* gaseous PBr2, name: phosphorus dibromide: ωB97X-D3(BJ) Hirshfeld charge on the P atom 0.12 e, Hirshfeld charge on each Br atom -0.06 e, Hirshfeld spin population on the P atom 0.75, Hirshfeld spin population on each Br atom 0.12
* freestanding (001)-oriented film of θ-phase Al₂O₃ (C2/m, 6 cation layers thick), indexed on a 11.8 × 2.9 × 5.6 Å cell, 2×1 cell, with 2 × (O replaced by 2 F) on each face per 34 Å² cell: one-shot HSE06 on r2SCAN+rVV10 orbitals and geometries (remark: not checked against measurements; the k-mesh can miss a band edge) ionisation energy (mean of both faces) 11.07 eV, electron affinity (mean of both faces) 4.22 eV, calculated band gap (counting any surface states) 6.85 eV
* the reactant complex of the gas-phase reaction Hf(CH3CH(CH3)O)4 + SiH3OH → Hf(CH3CH(CH3)O)3(OSiH3) + CH3CH(CH3)OH, singlet; second reactant: a molecular model of a lone silanol, in its smallest model; surface modeled: silica: ωB97M-V//ωB97X-D3(BJ) (remark: not checked against measurements) enthalpy at 298 K relative to the separated reactants -70.3 kJ/mol
* ordered InAs₀.₂₅P₀.₇₅ (P4̄3m), Ru interstitial, alloy with ordered site occupancies: HSE distance from the Ru atom to its nearest neighbour, P (charge +2) 2.74 Å, distance from the Ru atom to its nearest neighbour, P (charge +1) 2.34 Å, distance from the Ru atom to its nearest neighbour, P (charge 0) 2.42 Å
* aluminum solute at the Σ9 (114)[11̄0] coincidence-site-lattice symmetric tilt boundary in bcc molybdenum, Mo-site substitution, d = 2.6 Å from the GB plane, GB area per solute 0.84 nm²: r²SCAN (remark: this method missed its lab check) segregation energy from a substitutional site in bulk Mo (negative if bound) -0.03 eV
* gaseous BMe2I, name: iododimethylborane: PBE0-D3(BJ)//ωB97X-D3(BJ) (remark: not checked against measurements; the ion is at best metastable) adiabatic electron affinity 0.11 eV, anion vertical detachment energy 0.98 eV
* a-In–Ga–Zn–O with cation ratio In:Ga:Zn = 2:1:1, O atom (bonded to 2 In and 1 Ga; 2.65 Å from the defect) at an O vacancy holding two H (charge 0; as two H on metals; the missing O was bonded to 3 In and 1 Zn; nearest metals In at 2.0 Å, In at 2.2 Å, In at 2.3 Å, Zn at 3.1 Å and Ga at 3.6 Å): HSE06 on r2SCAN geometries (remark: such values missed their lab check; a learned potential made the glass) quadrupole coupling C_Q of ¹⁷O 5.20 MHz
* zinc blende aluminum phosphide, Ni incorporated on the Al sublattice: HSE distance from the Ni atom to its nearest neighbour, P (charge 0) 2.30 Å, displacement of the Ni atom from the lattice site (charge 0) 0.05 Å, distance from the Ni atom to its nearest neighbour, P (charge -1) 2.31 Å, displacement of the Ni atom from the lattice site (charge -1) 0.12 Å